free-standing 6-cation-layer (10-11) slab of hexagonal P-3m1 La2O3, 3.9 × 3.9 × 6.1 Å cell setting, 2×1 lateral supercell, uptake of 3 HF per 55 Å² of each surface / r2SCAN+rVV10 (remark: not checked against measurements) / expansion (+) or contraction (−) of the 1–2 cation layer spacing relative to bulk (numbering starts at the outermost layer, both faces averaged) 5.1 % / expansion (+) or contraction (−) of the 2–3 cation layer spacing relative to bulk (numbering starts at the outermost layer, both faces averaged) -2.3 % / expansion (+) or contraction (−) of the 3–4 cation layer spacing relative to bulk (numbering starts at the outermost layer, both faces averaged) 1.1 %